DFT results

r2SCAN run on MoZn6 (space group Fm-3m), (111) surface, ending in 3 Zn over MoZn3 finished: WF = 4.05 eV
r2SCAN run on ScCu4In (space group F-43m), (111) surface plane, terminated by 3 Cu, with In beneath finished: WF = 4.33 eV
r2SCAN run on Ti3GaN (space group Cmcm), (001) surface plane, Ti-terminated, with N beneath finished: WF = 3.67 eV
r2SCAN run on Sc8CoNi2 (space group C2/m), (100) surface plane, Sc-terminated, with Sc and Co beneath finished: WF = 2.65 eV
r2SCAN run on antiperovskite Mn3PdN, (111) surface plane, terminated by a half-occupied layer of N, with Mn3Pd beneath finished: WF = 4.76 eV
r2SCAN run on SmFeSi (space group P4/nmm), (001) surface, ending in Sm over Si finished: WF = 2.34 eV
r2SCAN run on TbAl4 (space group Imma), (001) surface, ending in half a plane of Al over TbAl finished: WF = 4.06 eV
r2SCAN run on delafossite CuRhO2 (space group R-3m), (10-11) surface plane, terminated by a half-occupied layer of Cu, with O beneath finished: WF = 5.63 eV
r2SCAN run on Ta4Rh5 (space group I4/mmm), (110) surface plane, terminated by a half-occupied layer of Rh, with 2 Ta beneath finished: WF = 4.30 eV
r2SCAN run on YCr6Ge6 (space group Amm2), (100) surface plane, Ge-terminated, with 3 Cr beneath finished: WF = 4.95 eV
r2SCAN run on SrIr2Ge2 (space group I4/mmm), (001) surface, ending in half a plane of Sr over Ge finished: WF = 1.66 eV
r2SCAN run on C15 LaRh2, (110) surface plane, LaRh-terminated, with Rh beneath finished: WF = 2.93 eV
r2SCAN run on Y3Si5 (space group Fdd2), (001) surface plane, terminated by 2 Si, with 3 Y beneath finished: WF = 4.52 eV
r2SCAN run on Ag3Sb4F24 (space group I-43d), (100) surface plane, terminated by 2 F (out of Sb2F4), with 2 F, 2 F, Sb2F2 (out of Sb2F4) and 4 F beneath (remark: The work function lies outside the usual range, so it may be wrong) finished: WF = 9.05 eV
r2SCAN run on TbCo3B2 (space group P6/mmm), (11-20) surface plane, terminated by a half-occupied layer of Co, with TbCoB2 beneath finished: WF = 4.09 eV
r2SCAN run on SrPdGe2Si (space group I4mm), (001) surface, ending in Sr over Si finished: WF = 2.28 eV
r2SCAN run on ScRuSn (space group I4/mmm), (105) surface plane, Sn-terminated, with Sc, Ru and Sn beneath finished: WF = 4.03 eV
r2SCAN run on NiRu2Ga3 (space group Cmmm), (001) surface, ending in half a plane of Ga over NiRu2 finished: WF = 4.57 eV
r2SCAN run on V3B2 (space group P4/mbm), (100) surface, ending in half a plane of V over B finished: WF = 3.96 eV
r2SCAN run on Nb3Bi (space group Pm-3n), (100) surface, ending in half a plane of Nb over Nb2Bi finished: WF = 3.76 eV
r2SCAN run on Eu2Os3B5 (space group C2), (20-1) surface plane, terminated by a half-occupied layer of B, with Eu beneath finished: WF = 2.41 eV
r2SCAN run on Nb3VSn2C2 (space group P3m1), (0001) surface plane, Sn-terminated, with Nb, C, Nb, Sn and V beneath finished: WF = 4.99 eV
r2SCAN run on NiRu3Al4 (space group Pmmm), (010) surface, ending in NiRuAl2 over Ru2Al2 finished: WF = 4.75 eV
r2SCAN run on Y2Co2In (space group Cmmm), (001) surface plane, terminated by a half-occupied layer of Y, with Co2In beneath finished: WF = 3.11 eV
r2SCAN run on SmTl3 (space group Pm-3m), (110) surface plane, terminated by 2 Tl, with SmTl beneath finished: WF = 3.83 eV
r2SCAN run on Ti3Ta3Si4 (space group Amm2), (011) surface, ending in Si over Ti, Ti, Si, Ta, Si and Ti finished: WF = 4.34 eV
r2SCAN run on Y6AuS5 (space group C2/m), (131) surface plane, Y6AuS5-terminated, with Y6AuS5 beneath finished: WF = 2.66 eV
r2SCAN run on ScPd2Sn2 (space group Pmmn), (001) surface plane, terminated by a half-occupied layer of Pd, with ScSn, Pd and Pd beneath finished: WF = 4.07 eV
r2SCAN run on Ni3Al7 (space group Im-3m), (110) surface plane, terminated by a half-occupied layer of Al, with Ni beneath finished: WF = 4.17 eV
r2SCAN run on HfVP (space group Pnma), (100) surface plane, P-terminated, with V beneath finished: WF = 4.60 eV
r2SCAN run on NbFeGe (space group Amm2), (011) surface plane, terminated by a half-occupied layer of Fe, with Ge beneath finished: WF = 4.29 eV
r2SCAN run on ThCr2Si2-type LaCo2P2 (space group I4/mmm), (103) surface plane, Co-terminated, with P beneath finished: WF = 3.68 eV